Calculated properties

compound  case  functional  remark  result
protonolysis reaction AlF3(g) + HI(g) → AlF2I(g) + HF(g)  -  CCSD(T)//ωB97X-D3(BJ)  -  molar reaction enthalpy Δ_rH at T = 298 K 38.5 kJ/mol
the gas-phase reaction B(OtBu)3 + H2S → B(OtBu)2(SH) + tBuOH  -  PBE0-D3(BJ)  not checked against measurements  ΔH(298 K) of reaction 58.9 kJ/mol; entropy of reaction at 298 K and 1 bar 43 J/(mol K)
vapor-phase ligand metathesis of TaI5 with Zn(C2H5)2 giving Ta(C2H5)I4 and Zn(C2H5)I  -  r²SCAN-D4//ωB97X-D3(BJ)  not checked against measurements  molar reaction enthalpy Δ_rH at T = 298 K -62.7 kJ/mol
gas-phase reaction Si(NMe2)3(NiPr2) → Si(NHiPr)(NMe2)3 + propene  -  PBE0-D3(BJ)  not checked against measurements  ΔH(298 K) of reaction 55.8 kJ/mol; entropy of reaction at 298 K and 1 bar 208 J/(mol K)
gas-phase reaction Ru(Me-amd)2(CO)2 → Ru(Me-amd)(CO)2 + Me-amd  Me-amd: N,N'-dimethylacetamidinate  r²SCAN-D4//PBE0-D3(BJ)  not checked against measurements  enthalpy change for the reaction at 298 K 289.6 kJ/mol
gas-phase reaction AlFI2 → AlI2 + F  -  ωB97M-V//PBE0-D3(BJ)  not checked against measurements  enthalpy change for the reaction at 298 K 625.8 kJ/mol
the gas-phase ligand exchange Ir(acac)(CO)2 + SiH2Cl2 → IrH(CO)2 + SiHCl2OC(CH3)(CHC(CH3)(O))  acac: acetylacetonate  PBE0-D3(BJ)//ωB97X-D3(BJ)  not checked against measurements  molar reaction enthalpy Δ_rH at T = 298 K 112.4 kJ/mol
gas-phase reaction Al(CH3CH(CH3)O)I2 → Al(CH3CH(CH3)O)I + I  -  r²SCAN-D4//PBE0-D3(BJ)  not checked against measurements  enthalpy change for the reaction at 298 K 322.1 kJ/mol
the gas-phase protolysis HfI4 + N2H4 → Hf(NH2NH)I3 + HI  -  PW6B95-D3(BJ)//ωB97X-D3(BJ)  the same calculation in ωB97M-V missed its lab check on transition metals' reaction enthalpies  molar reaction enthalpy Δ_rH at T = 298 K 4.5 kJ/mol
gas-phase silylation Rh(acac)(cod) + Si2H6 → Rh(SiH3)(cod) + SiH3OC(CH3)(CHC(CH3)(O))  acac: acetylacetonate, cod: 1,5-cyclooctadiene  r²SCAN-D4//ωB97X-D3(BJ)  not checked against measurements  molar reaction enthalpy Δ_rH at T = 298 K 116.2 kJ/mol
gas-phase insertion MoH2Cp2 + SiF2 → MoH(SiHF2)Cp2  -  PBE0-D3(BJ)//ωB97X-D3(BJ)  the same calculation in ωB97M-V missed its lab check on transition metals' reaction enthalpies  molar reaction enthalpy Δ_rH at T = 298 K -209.7 kJ/mol
vapor-phase conversion of MoOCl4 and CO to MoCl4 and CO2 via oxygen transfer  -  CCSD(T)//ωB97X-D3(BJ)  the same calculation in ωB97M-V missed its lab check on transition metals' reaction enthalpies  molar reaction enthalpy Δ_rH at T = 298 K -59.6 kJ/mol
gas-phase reaction Al(iPr-amd)I2 → AlHI2 + CH3CH(CH3)NC(CH3)NC(CH3)CH3  iPr-amd: N,N'-diisopropylacetamidinate  CCSD(T)//PBE0-D3(BJ)  not checked against measurements  enthalpy change for the reaction at 298 K 314.0 kJ/mol
gas-phase reaction Ni(tmeda)Cl2 → NiCl2 + tmeda  tmeda: tetramethylethylenediamine  CCSD(T)//PBE0-D3(BJ)  not checked against measurements; the program warned about an electronic state  enthalpy change for the reaction at 298 K 273.7 kJ/mol
gas-phase reaction AlH2Cp → AlH + CpH  -  RPBE//PBE0-D3(BJ)  the same calculation in ωB97M-V missed its lab check  enthalpy change for the reaction at 298 K 171.0 kJ/mol
gas-phase reaction Se(OEt)2 + H2O → Se(OH)(OEt) + EtOH  -  PBE0-D3(BJ)  not checked against measurements  ΔH(298 K) of reaction 14.1 kJ/mol; entropy of reaction at 298 K and 1 bar 27 J/(mol K)
vapor-phase ligand metathesis of BBr3 with SiH3N(CH3)2 giving BBr2N(CH3)2 and SiH3Br  -  ωB97M-V//ωB97X-D3(BJ)  not checked against measurements  molar reaction enthalpy Δ_rH at T = 298 K -119.8 kJ/mol; free enthalpy of reaction Δ_rG at 100 °C and 1 bar -115.3 kJ/mol; free enthalpy of reaction Δ_rG at 200 °C and 1 bar -114.0 kJ/mol; free enthalpy of reaction Δ_rG at 300 °C and 1 bar -112.6 kJ/mol; free enthalpy of reaction Δ_rG at 400 °C and 1 bar -111.2 kJ/mol
gas-phase reaction WF6 + cyclo[OSiH2OSiH2OSiH2OSiH2] → W(OSiH2OSiH2OSiH2OSiH2F)F5  second reactant: a molecular model of a siloxane ring of four Si; surface modeled: silica  ωB97M-V//ωB97X-D3(BJ)  not checked against measurements  molar reaction enthalpy Δ_rH at T = 298 K -57.1 kJ/mol; free enthalpy of reaction Δ_rG at 100 °C and 1 bar -2.7 kJ/mol; free enthalpy of reaction Δ_rG at 200 °C and 1 bar 13.0 kJ/mol; free enthalpy of reaction Δ_rG at 300 °C and 1 bar 28.7 kJ/mol; free enthalpy of reaction Δ_rG at 400 °C and 1 bar 44.4 kJ/mol
gas-phase reaction Cu(OtBu) → Cu(OH) + Me2C=CH2  -  PBE0-D3(BJ)  not checked against measurements  ΔH(298 K) of reaction 65.5 kJ/mol; entropy of reaction at 298 K and 1 bar 170 J/(mol K)
gas-phase reaction Al(CH3CH(CH2)CH3)2Cl → Al(CH3CH(CH2)CH3)(CH3)Cl + CH3CHCH2  -  ωB97M(2)//PBE0-D3(BJ)  not checked against measurements  enthalpy change for the reaction at 298 K 81.7 kJ/mol
gas-phase reaction Co(acac)2 + H2 → CoH(acac) + Hacac  acac: acetylacetonato  PBE0-D3(BJ)  not checked against measurements  ΔH(298 K) of reaction 171.3 kJ/mol; entropy of reaction at 298 K and 1 bar 90 J/(mol K)
abstraction reaction SiH3CH3 + Br → SiH2CH3 + HBr in the gas phase  -  r²SCAN-D4//ωB97X-D3(BJ)  -  molar reaction enthalpy Δ_rH at T = 298 K 5.4 kJ/mol
vapor-phase ligand metathesis of GaF3 with Si2H6 giving GaHF2 and SiH3SiH2F  -  r²SCAN-D4//ωB97X-D3(BJ)  not checked against measurements  molar reaction enthalpy Δ_rH at T = 298 K -62.0 kJ/mol
the gas-phase protolysis MoO2Cl2 + CH3OH → MoO2(CH3O)Cl + HCl  -  ωB97M-V//ωB97X-D3(BJ)  this method missed its lab check on transition metals' reaction enthalpies  molar reaction enthalpy Δ_rH at T = 298 K 2.0 kJ/mol; free enthalpy of reaction Δ_rG at 100 °C and 1 bar 4.0 kJ/mol; free enthalpy of reaction Δ_rG at 200 °C and 1 bar 5.1 kJ/mol; free enthalpy of reaction Δ_rG at 300 °C and 1 bar 6.1 kJ/mol; free enthalpy of reaction Δ_rG at 400 °C and 1 bar 7.2 kJ/mol
gas-phase reaction Ge(OMe)4 → GeH(OMe)3 + HCHO  -  ωB97M(2)//PBE0-D3(BJ)  not checked against measurements  ΔH(298 K) of reaction 128.5 kJ/mol
the gas-phase abstraction SiH3N(CH3)2 + CH3 → SiH3N(CH2)(CH3) + CH4  -  ωB97M-V//ωB97X-D3(BJ)  -  molar reaction enthalpy Δ_rH at T = 298 K -57.5 kJ/mol; free enthalpy of reaction Δ_rG at 100 °C and 1 bar -58.4 kJ/mol; free enthalpy of reaction Δ_rG at 200 °C and 1 bar -58.6 kJ/mol; free enthalpy of reaction Δ_rG at 300 °C and 1 bar -58.8 kJ/mol; free enthalpy of reaction Δ_rG at 400 °C and 1 bar -58.9 kJ/mol
gas-phase reaction Y(NHtBu)3 → Y(NH2)(NHtBu)2 + Me2C=CH2  -  ωB97M(2)//PBE0-D3(BJ)  not checked against measurements  ΔH(298 K) of reaction 68.4 kJ/mol
the gas-phase reaction Al(CH3CH(CH2)CH3)2F → AlH(CH3CH(CH2)CH3)F + CH3C(CH2)CH3  -  PBE0-D3(BJ)  the same calculation in ωB97M-V missed its lab check  enthalpy change for the reaction at 298 K 116.3 kJ/mol; entropy of reaction at 298 K and 1 bar 168 J/(mol K)
gas-phase protolysis WOCl4 + (CH3)2NNH2 → WO(CH3N(CH3)NH)Cl3 + HCl  -  PW6B95-D3(BJ)//ωB97X-D3(BJ)  the same calculation in ωB97M-V missed its lab check on transition metals' reaction enthalpies  molar reaction enthalpy Δ_rH at T = 298 K -41.0 kJ/mol
the gas-phase ligand exchange Si(OCH3)4 + Si2H6 → SiH(OCH3)3 + CH3OSiH2SiH3  -  ωB97M-V//ωB97X-D3(BJ)  not checked against measurements  molar reaction enthalpy Δ_rH at T = 298 K 43.0 kJ/mol; free enthalpy of reaction Δ_rG at 100 °C and 1 bar 30.0 kJ/mol; free enthalpy of reaction Δ_rG at 200 °C and 1 bar 26.7 kJ/mol; free enthalpy of reaction Δ_rG at 300 °C and 1 bar 23.5 kJ/mol; free enthalpy of reaction Δ_rG at 400 °C and 1 bar 20.2 kJ/mol
the gas-phase reaction Ga(iPr-amd) + H2O → Ga(OH) + HiPr-amd  iPr-amd: N,N'-diisopropylacetamidinato  ωB97M-V//PBE0-D3(BJ)  not checked against measurements  ΔH(298 K) of reaction -11.1 kJ/mol; reaction Gibbs free energy at 298 K and 1 bar -15 kJ/mol; reaction Gibbs free energy at 500 K and 1 bar -19 kJ/mol; reaction Gibbs free energy at 700 K and 1 bar -24 kJ/mol
gas-phase reaction Sn(OtBu)2 → Sn(OH)(OtBu) + Me2C=CH2  -  r²SCAN-D4//PBE0-D3(BJ)  not checked against measurements  ΔH(298 K) of reaction 59.6 kJ/mol